{"compound": "α-cristobalite SiO2(101) with 4.9 single silanols per nm²", "system": "O atom (in C12H29O4Zr; bonded to C and Zr; one of 3 alike) of reacted Zr(OiPr)4 (turned into C12H29O4Zr (with H from the slab, on O)), coverage 0.61 per nm²", "method": "r2SCAN ΔSCF on r2SCAN+rVV10 geometries", "remark": "its lab check passed, but had no case like this; other products may be lower", "O 1s core-level binding energy (CLBE, from the surface's pre-adsorption vacuum level, aligned to one measured peak) [eV]": 535.81, "O 1s CLS relative to the substrate component [eV]": -2.16, "initial-state part of BE(O 1s) − BE(substrate O 1s) [eV]": -1.34, "final-state term of ΔEB(O 1s) relative to the substrate peak [eV]": -0.82}
{"compound": "fluorinated wurtzite ZnO(10-10), with 11.9 F per nm²", "system": "surface O atom (bonded to 3 Zn; 2.7 Å below the adsorbate-free surface's top heavy atom) beside intact adsorbed EtSH, coverage 0.75 per nm²", "method": "PBEsol ΔSCF on r2SCAN+rVV10 geometries", "remark": "its lab check passed, but had no case like this; the surface is metastable, as it has a lower form; a bond of the surface opens", "O 1s core-level binding energy (CLBE, from the surface's pre-adsorption vacuum level, aligned to one measured peak) [eV]": 536.60, "O 1s CLS relative to the substrate component [eV]": -0.59}